Simulation summary

bare (001) surface of the monoclinic polymorph of HfO2, ordered monolayer of the alcohol C8H18O (R-OH → RO* + H*, R = octyl, H* on a surface anion) | r2SCAN+rVV10 on rev-vdW-DF2 geometries (remark: this kind of calculation missed its lab check) | molecular surface concentration (2.53 or 3.79, whichever has the lower energy per molecule) 2.53 molecules/nm²